DFT results

When the (131) face of Sn$_2$GeO$_6$ [Pbcn] is calculated with r2SCAN+rVV10, the γ$_{surf}$ is 1.65 J/m^2.
We ran r²SCAN on the (211) face of LaGa$_6$ [P4/nbm] and found that its γ$_{surf}$ is 0.86 J/m^2.
We ran r2SCAN+D4 on the (10-11) surface of Ga8Si48Te7 [R3m] (remark: perhaps lowered by a distortion) and found that its γ$_{surf}$ is 1.22 J/m^2.
We ran r²SCAN on the (221) face of Co$_2$NiSn$_3$ [Cmmm] and found that its γ$_{surf}$ is 1.16 J/m^2.
We ran r2SCAN+rVV10 on the (110) face of ordered BeTe$_{0.5}$Se$_{0.5}$ [Pna2$_1$] and found that its γ$_{surf}$ is 0.57 J/m^2.
We ran r²SCAN on the (010) surface of Ti3IrO [Cmcm] and found that its γ$_{surf}$ is 2.00 J/m^2.
When the (0001) face of Sr$_2$AuO$_2$Cl [R$\bar{3}$m] is calculated with r²SCAN, the γ$_{surf}$ is 0.54 J/m^2.
We ran r2SCAN+rVV10 on the (001) face of KLiAgSbSe$_2$S$_2$ [C2] and found that its γ$_{surf}$ is 0.34 J/m^2.